Crystal	Symmetry	Functional	Result
rhombohedral Zr2AsSe2	R-3m, No. 166	r2SCAN+rVV10	minimum zirconium–selenium bond distance d_min 2.69 Å; minimum zirconium–arsenic bond distance d_min 2.72 Å
Fr2PbI2Cl2	I4/mmm	DFT (r2SCAN)	r2SCAN-calculated gap in the absence of spin-orbit effects 2.78 eV
monoclinic RbAuSe2O8	C2/m, No. 12	DFT (r2SCAN)	elastic modulus c44 10.4 GPa; elastic modulus c55 11.2 GPa; elastic modulus c66 14.8 GPa; elastic modulus c15 2.9 GPa; elastic modulus c25 7.0 GPa; elastic modulus c35 4.0 GPa
monoclinic Na2Cu(SO4)2·6H2O	P21/c, No. 14	DFT (r2SCAN)	magnetic moment on the copper atom 0.75 μB
hexagonal AuNb3C2	P63/mmc, No. 194	DFT (r2SCAN)	formation energy -0.52 eV per atom
cubic RhMo3N	Pm-3m, No. 221	DFT (r2SCAN)	elastic modulus c11 567 GPa; elastic modulus c12 163 GPa; elastic modulus c44 118 GPa
tetragonal Cr2LaRbO8	P4/nnc, No. 126	DFT (r2SCAN)	electron occupation of the 3d subshell per chromium atom 3.9; band center ε_3d − E_VBM of occupied Cr states -3.64 eV; electron occupation of the 2p subshell per oxygen atom 4.7; band center ε_2p − E_VBM of occupied O states -2.01 eV
rhombohedral HfPuBa2O6	R-3, No. 148	DFT (r2SCAN)	net magnetization 0.00 Bohr magnetons per atom
tetragonal CuPd2V	I4/mmm, No. 139	DFT (r2SCAN)	bulk modulus B_0 173 GPa
double half-Heusler NiFeTi2Sb2	-	r2SCAN shifted to the HSE06 gap	ordinary refractive index at 589 nm 5.82; n_c(589 nm) 6.20
Cu3PS4	I-42m	hybrid DFT (HSE06)	calculated bandgap 2.13 eV
La2RhAu	Amm2	DFT (r2SCAN)	minimum lanthanum–rhodium bond distance d_min 2.62 Å; minimum rhodium–gold bond distance d_min 3.06 Å; minimum lanthanum–gold bond distance d_min 3.10 Å